Simulation summary

* W at the Σ9 (221)[1-10] symmetric tilt grain boundary in fcc Rh, most stable site, one solute atom per 0.87 nm²: r2SCAN meta-GGA smallest W-Rh spacing around the W solute 2.62 Å, Bader charge of the tungsten solute 1.20 e, tungsten solute atomic volume from Voronoi analysis 13.5 Å^3
* W substituting for Al at the Σ3 (112)[11̄0] symmetric tilt grain boundary in RhAl with the CsCl structure, ground-state solute position, one solute per 0.87 nm² of boundary: r2SCAN meta-GGA smallest W-Rh spacing around the W solute 2.52 Å, smallest W-Al spacing around the W solute 3.04 Å, Bader charge of the tungsten solute 1.00 e, Hirshfeld magnetic moment of the W solute 0.00 μ_B, tungsten solute atomic volume from Voronoi analysis 14.0 Å^3